{"compound": "Ag6SnSb", "space_group": "Pmm2", "method": "GAM", "remark": "doubtful: it includes the strain energy of another functional's geometry", "E_mix (ref. Ag3Sn and Ag3Sb, both Pmmn) [meV/atom]": 1.456}